Computed values

MoCoSi4 (R-3m) by LDA → electronic DOS in a window of about ±0.2 eV centered on the Fermi energy 0.419 states/eV per atom
Sn<sub>3</sub>CGe<sub>2</sub> (P3m1) by PW91 (remark: doubtful) → electronic DOS in a window of about ±0.2 eV centered on the Fermi energy 0.128 states/eV per atom
Mn<sub>4</sub>GaAlB<sub>4</sub> (C2/m), under biaxial strain of +1% in the (010) plane by PBEsol → electronic DOS in a window of about ±0.2 eV centered on the Fermi energy 0.585 states/eV per atom, spin polarization around the Fermi energy 25.54 %, largest single-site spin moment (m<sub>max</sub>) 0.477 μ_B
NaLaAg<sub>2</sub>Zn<sub>2</sub> (Cm), uniaxial strain ε = -1.6% along [010] by PBE → electronic DOS in a window of about ±0.2 eV centered on the Fermi energy 0.644 states/eV per atom, E(ε) − E(0) 1.130 meV per atom, longitudinal stress in uniaxial tension (+) or compression (−) -0.847 GPa